rSCAN run on CsRbPbCd2Se4 in Cm (remark: doubtful: it includes the strain energy of another functional's geometry) finished: energy of mixing from Rb2PbCd2Se4 and Cs2PbCd2Se4 in the C2/m structure = 2.085 meV/atom
HSE06+D3 run on InSbS3 in C2/m, ultrathin sheet, 1 layer thick (remark: doubtful: the result may have an error that comes from the set-up or the analysis) finished: mean electron effective mass = 0.33 electron masses
PBEsol run on uranium(V,VI) oxide in Cmmm finished: formation energy = -3.14 eV per atom [lab value: U3O8 (α, Amm2): formation enthalpy -854.1 kcal/mol (298 K, combustion calorimetry)]
PBEsol run on tin silicide (SnSi6) in C2/m, neutral Si vacancy (VSi) (site 4 of 6), 42-atom host supercell finished: theoretical gap between filled and empty levels = 0.000 eV
PBEsol run on rhodium germanide (Rh5Ge3), (100)-oriented film, approximately 14 Å thick finished: work function = 4.58 eV
r2SCAN run on CaCu2Ga3 in P6/mmm, neutral Ga-on-Cu antisite, 36-atom cell finished: mean outward shift of the defect site's first shell of neighbours = 0.069 Å, largest shift of a host atom = 0.070 Å
PBEsol run on NaLi3H4Se4 in P2 finished: formation energy = -0.62 eV per atom
HSE06 run on Mg2CdHgZn2Te6 in C2 (remark: doubtful: it includes the strain energy of another functional's geometry) finished: energy of mixing from MgHgZnTe3 and MgCdZnTe3 in the Imm2 structure = 0.280 meV/atom
r2SCAN run on thorium ruthenium silicide (ThRuSi3) in I4mm, neutral Ru on the Th site (RuTh), 25-atom host supercell finished: mean outward shift of the defect site's first shell of neighbours = -0.010 Å, largest shift of a host atom = 0.225 Å
r2SCAN run on magnesium scandium boride (MgSc2B6) in P6/mmm finished: lattice constant a = 5.405 Å, lattice constant c = 3.518 Å, density = 3.341 g/cm³, mean distance to the nearest neighbour = 2.029 Å, mean distance from Sc to its 12 nearest neighbours = 2.515 Å
PBEsol run on intermetallic MnCo3Ga2 in Cmmm finished: longitudinal speed of sound in a polycrystal = 5.922 km/s, transverse speed of sound in a polycrystal = 3.070 km/s, elastic Debye temperature = 455.5 K
HSE06 run on In2SnBr2I2 in C2/m, (110) surface, 12.4 Å film finished: electron affinity = 3.48 eV
rVV10 run on Ta5Te2 in I4/mmm finished: density of states within about 0.2 eV of the Fermi level = 0.680 states/eV per atom, shear modulus (Hill average) = 29.41 GPa, Young's modulus (Hill average) = 77.10 GPa, elastic constant C11 = 174.2 GPa, elastic constant C12 = 54.08 GPa, elastic constant C13 = 33.60 GPa
HSE06 run on ZrV2Ga4 in I4/mmm finished: bulk modulus = 147 GPa
r2SCAN run on intermetallic SrMgHfPt2 (100) in I-4m2, d_slab = 4.3 Å (remark: doubtful) finished: density of states within about 0.2 eV of the Fermi level = 0.890 states/eV per atom
r2SCAN run on Ca2Ag5Zn2 in P4/mmm, Au substituting for Zn, 1 in 8 finished: substitution energy = -0.55 eV
r2SCAN run on μ-Ta7Ni6 (10-11), d_slab = 4.2 Å finished: mean distance to the nearest neighbour = 2.475 Å, distance between the film's outermost nuclei = 3.363 Å, shortest distance between two atoms = 2.358 Å
LDA run on NaH4AsO5 in P21/m, Sn dopant on an As site (SnAs), on 1 of 4 sublattice sites finished: net spin moment of the cell = 1 μB, largest spin moment on one atom = 0.756 μB
r2SCAN run on intermetallic CaLaPdCu in F-43m, Lu dopant on a La site (LuLa), on 1 of 8 sublattice sites finished: density of states within about 0.4 eV of the Fermi level = 0.615 states/eV per atom
MS-PBEl run on Al4Si2SeS in I-4 finished: formation energy = -0.35 eV per atom
LDA run on ordered GaTe0.5S0.5 in Cm, Hg dopant on a Ga site (HgGa) (site 1 of 6), on 1 of 18 sublattice sites (remark: doubtful: it includes the strain energy of another functional's geometry) finished: substitution energy = 1.37 eV
HSE06 run on BZO in I4/mcm, Cr dopant on a Zr site (CrZr), on 1 of 8 sublattice sites (remark: doubtful: it includes the strain energy of another functional's geometry) finished: substitution energy = 5.74 eV
LDA run on intermetallic TaNi2Al5 in I4/mmm finished: theoretical band gap = 0.00 eV
HSE06 run on platinum indium fluoride (PtInF6) in P-1 (remark: doubtful: the average over energy may be far from the value at the Fermi level itself, and can even change the other way) finished: density of states within about 0.4 eV of the Fermi level = 0.319 states/eV per atom
HSE06 run on Ga4Al3P3As4 in Imm2, neutral Al vacancy (VAl) (site 3 of 3), 28-atom host supercell finished: theoretical widest gap near the Fermi level = 1.431 eV, theoretical gap between filled and empty levels = 0.000 eV
r2SCAN run on Ir2CuZn in P4mm, neutral Zn-on-Ir antisite (next to 4 Cu and 8 Ir), 32-atom cell, from the pure elements finished: formation energy = -0.45 eV
r2SCAN run on intermetallic Rh3NiGa2 in P-3m1 finished: net magnetic moment = 0.30 μB per atom
vdW-DF-C09 run on Rh2Ni2AsP in P4mm finished: density of states within about 0.4 eV of the Fermi level = 0.246 states/eV per atom
PBEsol run on intermetallic Mn2Zn5, (001)-oriented film, ~10 Å slab cut parallel to the {11-23} planes of the hexagonal parent structure (remark: not the ground state) finished: lattice constant a = 4.630 Å, lattice constant b = 11.72 Å, mean distance to the nearest neighbour = 2.548 Å, height between the outermost atoms = 9.291 Å
WC run on L12-ordered AgCu3 (111), d_slab = 6.4 Å (remark: doubtful: the k-mesh, or the interpolation on it, may be too coarse) finished: density of states within about 0.2 eV of the Fermi level = 0.581 states/eV per atom
WC run on GeSiC (110) in I41md, d_slab = 7.1 Å finished: ionization potential = 5.15 eV
DD-RSH-CAM run on NaP2SbS6 in P21, As substituting for P (site 1 of 2), 1 in 8 finished: theoretical widest gap near the Fermi level = 3.619 eV, theoretical gap between filled and empty levels = 3.619 eV